{"formula": "one O₂ molecule on free-standing graphene with an N_4V_2 defect (a divacancy whose 4 rim atoms are N)", "xc": "rev-vdW-DF2 on r²SCAN+rVV10 geometries", "remark": "r2SCAN+rVV10 missed its lab check on the few such cases measured; one such state, which may not be the lowest", "reaction energy for dissociative chemisorption from the gas phase [eV]": -0.392}
{"formula": "one Ne atom on free-standing graphene with a divacancy whose 4 rim atoms each carry one H", "xc": "RPBE-D3(0) on r²SCAN+rVV10 geometries", "remark": "r2SCAN+rVV10 missed its lab check on the few such cases measured; partly strain, at r2SCAN+rVV10's lattice constant", "saddle-point energy for passage through the sheet, referenced to the gas phase [eV]": 3.20, "through-plane migration barrier (physisorbed state → TS) [eV]": 3.24}